formula & space group & method & remark & mixing enthalpy (reference states: La and Li, both in space group Fm$\bar{3}$m) [meV per atom] \\
\hline
Li3La & Pm-3m & PET-OMAD-S (machine-learned potential) & doubtful: the cell and its end members may not have kept one structure & 350.6 \\